DFT results

Within r2SCAN, hexagonal NaTaSe2 (0001) in P6_3/mmc, no. 194 (alternative termination) (remark: may be polar) is found to have a surface energy of 0.87 J m⁻².
The (210) surface of RaCaTi2O6 in Pm-3m was studied in r2SCAN+rVV10, where its surface energy equals 1.34 J m⁻².
Within r2SCAN, tetragonal Ti4TaGe3 (101) in I4/mcm, no. 140 is found to have a surface energy of 1.89 J m⁻².
orthorhombic MgRuRhIrGeSi (001) in Pnma, no. 62 was studied in r2SCAN, where its surface energy equals 0.92 J m⁻².
hexagonal MgPt3 (0001) in P6_3/mmc, no. 194 was studied in r2SCAN, where its surface energy equals 1.52 J m⁻².
hexagonal ReIr (0001) in P-6m2, no. 187 was studied in r2SCAN, where its surface energy equals 2.98 J m⁻².
Within r2SCAN, trigonal TiNb2Co2NiSi3 (10-11) in P3m1, no. 156 (spin-unpolarized) (remark: may be polar) is found to have a surface energy of 2.47 J m⁻².
Within r2SCAN, tetragonal BeIn2S4 (101) in I-4, no. 82 (remark: may be polar) is found to have a surface energy of 0.53 J m⁻².